Computed values

We ran r²SCAN on BaAuO2 in P63/mmc (+2.25% shear strain between [0001] and [11-20]) and found that its lowest optical phonon at the zone centre (negative if imaginary) is 25.10 cm⁻¹. We ran MACE-MPA-0 (machine-learned potential) on orthorhombic titanium indium boride Ti₃InB₄ in Pmmm, orthorhombic and found that its lowest optical phonon at the zone centre (negative if imaginary) is 134.5 cm⁻¹. We ran GGA-PBEsol on orthorhombic Hg-Zn-Al compound Hg₃Zn₂Al in Cmmm, orthorhombic and found that its lowest optical phonon at the zone centre (negative if imaginary) is 19.59 cm⁻¹. We ran PET-MAD-S 1.6 (machine-learned potential) on BaCa3Ge8 in R32 and found that its lowest optical phonon at the zone centre (negative if imaginary) is -48.47 cm⁻¹.